Computed values

| crystal | space group | system | theory | remark | result | observed |
|---|---|---|---|---|---|---|
| PdS₂ | Pnnm | - | r2SCAN | - | density 5.315 g/cm3; avg. NN distance r_NN 2.161 Å; a-axis lattice constant 4.821 Å; length of lattice vector b 5.751 Å; unit-cell edge length c 3.843 Å; average nearest-neighbor distance at the 6-coordinate Pd site 2.517 Å | PdS2 (phase not stated): density = 4.92 g/cm³ (phase prepared at 63 kbar, 1450 C, pycnometry) |
| CAuClSe | Cmcm | -1% biaxial strain in the (010) plane | HSE06+D3 | - | electron effective mass m* 0.80 mₑ | - |
| Ir4Al5 | P-1 | on the lattice of Ag4Al5 | HSE12s+SOC | - | calculated band gap 0.00 eV | - |
| VCo3 | Pm-3m | +3% biaxial strain in the (111) plane, other dimensions held | LDA | - | density of states within about 0.2 eV of the Fermi energy 0.891 states/eV per atom; mean Fermi speed 2.712 10⁵ m/s; ΔE vs. the undeformed cell 39.68 meV atom⁻¹; half-trace of the in-plane stress tensor (compression negative) 19.05 GPa | - |
| CuSiP₂ | I4̄2d | [100] axis strained uniaxially by -3.6% | SG4 | - | density of states within about 0.2 eV of the Fermi energy 0.485 states/eV per atom; ΔE vs. the undeformed cell -1.441 meV atom⁻¹; uniaxial stress σ (positive in tension) 0.153 GPa | - |
| NbPSe | P4/nmm | - | PBEsol | - | formation energy -0.70 eV per atom | - |
| In3AlP4 | Cmmm | - | r2SCAN | - | density of states within about 0.2 eV of the Fermi energy 0.453 states/eV per atom | - |
| Cs₂CAs₂ | I4/mmm | - | HSE06 | - | calculated lowest direct band-gap energy E_dir 2.144 eV; 50th-percentile optical transition energy 3.546 eV | - |
| InSH | Pm | [001] axis strained uniaxially by +2% | LDA | - | electron effective mass m* 0.28 mₑ | - |
| SnSe | P21/m | -3% uniaxial strain along [100] | r²SCAN+rVV10 | - | electron effective mass m* 0.19 mₑ | - |
| ordered ZrI₂.₅Br₀.₅ | Amm2 | in the Zr₂I₅Cl lattice | rVV10 | doubtful: a control may not isolate what it is meant to, or may not be quite as described | bulk elastic modulus 18 GPa | - |
| α-MoB₂ | P6/mmm | - | PBEsol | - | density of states within about 0.2 eV of the Fermi energy 0.485 states/eV per atom; mean Fermi speed 6.483 10⁵ m/s; shear modulus (VRH average) 167.0 GPa; Young's modulus (Voigt–Reuss–Hill average) 426.8 GPa; c11 610.5 GPa; c12 141.0 GPa | MoB2 (phase not stated): Young's modulus = 569 GPa |